Simulation summary

PET-OMAD-S (machine-learned potential) predicts that Sn substituting for P (site 1 of 5) in Ga5AlP5As (P3m1) (1 in 15) has a substitutional energy of 1.86 eV.

HSE06 predicts that Au at the Si position (Au(Si)) in NiSi (nickel monosilicide) (Pmmn) (substitution level 1/16) has a substitutional energy of 1.40 eV.

PBEsol gives Au substituting for In in AgInSe2 (R-3m) (1 in 7) a substitutional energy of 1.29 eV.

PBEsol gives Ag substituting for Y in ThSi2-type YSi2 (I41/amd) (1 in 18) a substitutional energy of 3.93 eV.